Calculated properties

At the r2SCAN level, Pd2ZnAl in Fm-3m, cubic shows a ρ of 9.02 g cm⁻³, a cohesive energy of 4.06 eV/atom and a total DOS at the Fermi energy of 0.34 per eV per atom.
According to HSE06, Be3B2O3N2 in R3m, rhombohedral has a calculated E_gap of 7.51 eV.
At the r2SCAN level, Mn2Fe7Si3 in P-1, triclinic shows a ΔH_f of -0.18 eV/atom.
According to TASK, pyrite-type PtN2 has a calculated E_gap of 1.65 eV.
According to r2SCAN, the (010) BaCuSi surface in C2/m, monoclinic has a specific surface energy of 0.66 J/m².
At the r2SCAN level, the (113) Mg2SeS surface in P-4m2, tetragonal shows a specific surface energy of 0.76 J/m².
According to r2SCAN, the (201) MgHfZr4N6 surface in C2/m, monoclinic has a specific surface energy of 1.87 J/m².
At the an independent-particle absorption spectrum (r2SCAN+U, shifted to HSE06's gap) level, Li15CuNi4(PO4)8 in P1, triclinic (gap: HSE06, wavelength: 589, thickness: 500) shows a calculated absorption onset offset E_onset − E_g of 0.01 eV, a n(589 nm) of 1.62 and an optical anisotropy Δn (589 nm) of 0.033.
According to r2SCAN, Pd12Cu3Ge4 in I-43d, cubic has a net spin moment of 0.00 μB per atom.
According to PBEsol, KTlSO4 in Pnma has a net spin moment of 0.00 μB per atom.
At the r2SCAN level, Sr6LaPd17 in R3m shows an average volume per atom of 19.8 A^3/atom.
According to r2SCAN, NdRuSiH in P4/nmm, tetragonal has a ρ of 7.02 g cm⁻³, a signed distance to the hull of all other phases (positive above) of 30 meV atom⁻¹ and a total DOS at the Fermi energy of 0.32 per eV per atom.